First-principles data

| compound | case | functional | remark | result |
|---|---|---|---|---|
| surface decomposition of CCHC* to CCC* + H* on the Al termination of Al$_{3}$Ti(110) | - | rev-vdW-DF2 | this method missed its lab check | activation energy (E$_{a}$) relative to the adsorbed reactant state 1.43 eV |
| CH$_{2}$CHC* → CHCHC* + H* step on the Si-terminated PtSi(011) slab (axes b < a < c) | - | optB88-vdW//rev-vdW-DF2 | the same calculation in rev-vdW-DF2 missed its lab check | activation energy (E$_{a}$) relative to the adsorbed reactant state 1.53 eV |
| decomposition of adsorbed CH$_{3}$OH to adsorbed CH$_{3}$ and adsorbed OH on Co/Si-terminated CoSi(100) | - | optB88-vdW//rev-vdW-DF2 | the same calculation in rev-vdW-DF2 missed its lab check | activation energy (E$_{a}$) relative to the adsorbed reactant state 1.39 eV; transition-state energy referenced to the vapour-phase reactant 0.53 eV |
| reaction NbCp(CO)4* → Nb(cyclo[CCHCHCHCH])(CO)4* + H* on Si-terminated NbSi2(10-12) | - | optB88-vdW//rev-vdW-DF2 | the same calculation in rev-vdW-DF2 missed its lab check; the surface itself rearranges; the barrier may be far too high, as the path may not begin at the reactant's lowest pose; only an estimate, as no saddle converged | activation energy (E$_{a}$) relative to the adsorbed reactant state 0.90 eV; transition-state energy referenced to the vapour-phase reactant -0.59 eV |
| the reaction CH3NH* → CH2NH* + H* on Ni/Si-terminated NiSi(111) | - | optB88-vdW//rev-vdW-DF2 | the same calculation in rev-vdW-DF2 missed its lab check; the barrier may be too low, as DFT didn't follow the whole path | activation energy (E$_{a}$) relative to the adsorbed reactant state 0.97 eV |
| the reaction CH3N(C)CH2CNCH2* → CH3N(C)CH2CNCH* + H* on Ni(111) | - | optB88-vdW//rev-vdW-DF2 | the same calculation in rev-vdW-DF2 missed its lab check | activation energy (E$_{a}$) relative to the adsorbed reactant state 0.62 eV |
| the reaction CH3C(CH)OH* → CH2C(CH)OH* + H* on Pt(111) | - | r2SCAN+rVV10//rev-vdW-DF2 | the same calculation in rev-vdW-DF2 missed its lab check | activation energy (E$_{a}$) relative to the adsorbed reactant state 0.84 eV |
| surface decomposition of CH$_{2}$NH$_{2}$* to CH$_{2}$NH* + H* on the Al termination of Al$_{3}$Ta(110) | - | optB88-vdW//rev-vdW-DF2 | the same calculation in rev-vdW-DF2 missed its lab check | activation energy (E$_{a}$) relative to the adsorbed reactant state 1.15 eV |
| decomposition of adsorbed MoO(NH$_{3}$)(OH) to adsorbed MoO(NH$_{3}$) and OH over the Mo/N-terminated (001) surface of β-Mo$_{2}$N | - | optB88-vdW//rev-vdW-DF2 | the same calculation in rev-vdW-DF2 missed its lab check | activation energy (E$_{a}$) relative to the adsorbed reactant state 0.91 eV |
| SiO* dissociation to O* and Si* on the Rh(211) surface | - | r2SCAN+rVV10//rev-vdW-DF2 | the same calculation in rev-vdW-DF2 missed its lab check; the slab's lower magnetic state isn't used | activation energy (E$_{a}$) relative to the adsorbed reactant state 1.58 eV; transition-state energy referenced to the vapour-phase reactant -3.03 eV |
| surface reaction MoF$_{2}$_ads → MoF_ads + F_ads on Mo(110) with 6.2 × 10¹⁴ cm⁻² of preadsorbed O | surface cell area 1.12 nm² | RPBE//rev-vdW-DF2 | the layer rearranges into a higher form than its reference, and a lower one may exist | activation energy (E$_{a}$) relative to the adsorbed reactant state 0.34 eV; E$_{a}$ of the reverse step, with the products adsorbed apart as the reference 0.28 eV; coverage-induced shift of the transition-state energy from its clean-surface value, both relative to the gas phase 0.58 eV |
| elementary step Al(C$_{2}$H$_{5}$)$_{2}$Cl* + * → Al(C$_{2}$H$_{5}$)$_{2}$* + Cl* on θ-CuAl$_{2}$(001) with Al termination | - | optB88-vdW//rev-vdW-DF2 | the same calculation in rev-vdW-DF2 missed its lab check; the top lies below the separated reactants or products | activation energy (E$_{a}$) relative to the adsorbed reactant state 0.31 eV; transition-state energy referenced to the vapour-phase reactant -1.27 eV |
| reaction Al(iPr-amd)* → Al* + iPr-amd* on Al/Co-terminated CoAl(110) | iPr-amd: N,N'-diisopropylacetamidinate | RPBE//rev-vdW-DF2 | the program warned about an electronic state; DFT didn't follow the whole path | activation energy (E$_{a}$) relative to the adsorbed reactant state 2.94 eV |
| reaction SiBr* → Br* + Si* on Si/Ti-terminated C54-TiSi2(131) (axes a < b < c) | - | r2SCAN+rVV10//rev-vdW-DF2 | the same calculation in rev-vdW-DF2 missed its lab check | activation energy (E$_{a}$) relative to the adsorbed reactant state 0.18 eV |
| BN* dissociation to B* and N* on the Ir(111) surface | - | r2SCAN+rVV10//rev-vdW-DF2 | the same calculation in rev-vdW-DF2 missed its lab check | activation energy (E$_{a}$) relative to the adsorbed reactant state 1.10 eV |
| dissociation of adsorbed cyclo[CH$_{2}$CH$_{2}$CH$_{2}$CHCH] into cyclo[CH$_{2}$CH$_{2}$CHCHCH]* and H* on Al/Sc-terminated Al$_{3}$Sc(111) | - | r2SCAN+rVV10//rev-vdW-DF2 | the same calculation in rev-vdW-DF2 missed its lab check | activation energy (E$_{a}$) relative to the adsorbed reactant state 0.73 eV; transition-state energy referenced to the vapour-phase reactant -0.24 eV |
| the reaction C2* → 2 C* on Si-terminated CoSi2(111) | - | optB88-vdW//rev-vdW-DF2 | the same calculation in rev-vdW-DF2 missed its lab check; the saddle has no imaginary mode on a rigid slab; the barrier may be too low, as DFT didn't follow the whole path | activation energy (E$_{a}$) relative to the adsorbed reactant state 2.24 eV |
| dissociation of adsorbed cyclo[CH$_{2}$CH$_{2}$CH$_{2}$CH$_{2}$CH$_{2}$] into cyclo[CH$_{2}$CH$_{2}$CH$_{2}$CH$_{2}$CH]* and H* on Hf/N-terminated HfN(100) | - | r2SCAN+rVV10//rev-vdW-DF2 | the same calculation in rev-vdW-DF2 missed its lab check; the program warned about an electronic state | activation energy (E$_{a}$) relative to the adsorbed reactant state 1.19 eV; transition-state energy referenced to the vapour-phase reactant 0.60 eV |
| reaction Ru(hfac)2* → Ru(hfac)* + hfac* on Ru(0001) | hfac: hexafluoroacetylacetonate | rev-vdW-DF2 | this method missed its lab check | activation energy (E$_{a}$) relative to the adsorbed reactant state 1.01 eV |
| the reaction SiCl2N(CH3)2* → N(CH3)2* + SiCl2* on Ru/Si-terminated CsCl-type RuSi(110) | - | optB88-vdW//rev-vdW-DF2 | the same calculation in rev-vdW-DF2 missed its lab check | activation energy (E$_{a}$) relative to the adsorbed reactant state 0.88 eV |
| surface decomposition of CH$_{3}$CH$_{2}$CH$_{3}$* to CH$_{3}$CH$_{2}$CH$_{2}$* + H* on the Si termination of TaSi$_{2}$(10-12) | - | r2SCAN+rVV10//rev-vdW-DF2 | the same calculation in rev-vdW-DF2 missed its lab check | activation energy (E$_{a}$) relative to the adsorbed reactant state 1.26 eV; transition-state energy referenced to the vapour-phase reactant 0.93 eV |
| Ta(HBr)(NH$_{2}$)Br$_{4}$* → Ta(NH$_{2}$)Br$_{4}$* + HBr* on the N-terminated ε-TaN(10-11) surface | - | r2SCAN+rVV10//rev-vdW-DF2 | the same calculation in rev-vdW-DF2 missed its lab check; only an estimate, as no saddle converged; a reactant or product has no intact minimum; further bonds break past the saddle | activation energy (E$_{a}$) relative to the adsorbed reactant state 0.00 eV |
| the reaction Si(CH3)(N(C(CH3)(NCH(CH3)2))(CH(CH3)2))* → SiN(C(CH3)(NCH(CH3)2))(CH(CH3)2)* + CH3* on Cu(111) | - | r2SCAN+rVV10//rev-vdW-DF2 | the same calculation in rev-vdW-DF2 missed its lab check | activation energy (E$_{a}$) relative to the adsorbed reactant state 1.21 eV |
| the reaction Ni(cyclo[C(CHCH3)CHCHCHCH])* → Ni* + cyclo[C(CHCH3)CHCHCHCH]* on Si-terminated NiSi2(111) | - | RPBE//rev-vdW-DF2 | a bond is so stretched that an adsorbate may be little more than its pieces | activation energy (E$_{a}$) relative to the adsorbed reactant state 0.07 eV |